Crystal	Space group	Case	Method	Calculated band gap [eV]
Nb2V3Al	R-3m	+2.4% biaxial strain in the (11-20) plane, other dimensions held	r²SCAN	0.00